When O$_2$ on a Ta(110)-supported Au monolayer at +8% strain with no preadsorbed species is calculated with PET-MAD (a learned potential, free layers: 2, layers: 4), the O2 dissociation barrier is 0.00 eV and the O2 dissociative adsorption energy is -7.86 eV.
We ran r2SCAN (VASP, on a learned potential's structure, coarse mesh) on a Σ11(113) grain boundary in copper, modeled in a 5-fold cell with carbon in interstice 1 and host atoms replaced by carbon at the large-volume site and sulfur at the small-volume site and found that its segregation energy per defect is -0.813 eV and its boundary energy is -0.383 J/m².
When the B-on-Si defect in atomic layer 3 (site 4, next to 4 Si atoms) of the Si/amorphous Zr$_{0.50}$Si$_{0.50}$ junction, sample 1 is calculated with a tunnelling model on r2SCAN (VASP, relaxed), the log10 of the contact resistivity in Ω cm² is -9.32.
We ran PET-MAD (a learned potential) on the Si⁰→Si³⁺→O jump of fluorine in Si(111)/SiO$_2$ interface model A with net charge -1 (entry 45: Si-Si distance 2.36 Å, Si-O-Si angle 141°) and found that its energy change in the hop is -0.195 eV and its migration barrier is 1.48 eV.
When O* on strained V(110) (ε = +2%) is calculated with HSE06 (our DFT code, free layers: 2, layers: 4), the O adsorption energy at 1/4 ML is -5.59 eV, the O adsorption energy from 1/4 to 1/2 ML is -4.70 eV, the O adsorption energy from 1/2 to 1 ML is -3.75 eV and the change in work function at 1/4 ML is -0.33 eV.
We ran PET-MAD (a learned potential) on Si diffusion at the SiO$_2$/Si(001) interface via the O–Si⁴⁺–O path (model A, hop around site 29, ∠Si–O–Si = 148° and 165°) and found that its formation energy relative to the atom in crystalline Si is 3.55 eV and its energy change in the hop is 1.36 eV.
When a Σ27(552) CSL boundary in molybdenum with interstitial S in void 1 and S substituted for the loosely packed Mo atom is calculated with PET-MAD (a learned potential), the segregation energy per defect is -1.49 eV, the boundary energy is 0.67 J/m² and the excess volume is 1.03 Å.
When Sn for Si in the film (site 11, with 6 Ti and 2 Si as neighbours) at a contact of amorphous Ti0.62Si0.38 on Si, sample 2 is calculated with r2SCAN (VASP, relaxed, spin orbit: False), the segregation energy from the bulk is 0.449 eV, the shift of the electron barrier is -0.00971 eV and the volume added by the dopant is 9.48 Å³.